{"compound": "Mg15MnS16", "space_group": "Im-3m", "system": "(100) surface", "method": "DFT (r2SCAN)", "surface energy σ [J/m²]": 0.50}
{"compound": "Fe11Ru5", "space_group": "P4/mmm", "system": "(201) surface", "method": "DFT (r2SCAN)", "surface energy σ [J/m²]": 2.72}
{"compound": "tetragonal Ag2CuSbTe4", "space_group": "I-42m", "system": "(101) surface", "method": "r2SCAN+rVV10", "surface energy σ [J/m²]": 0.33}
{"compound": "Lu7Y8MnO16(O2)8", "space_group": "P1", "system": "(1-11) surface", "method": "DFT (r2SCAN)", "surface energy σ [J/m²]": 1.14}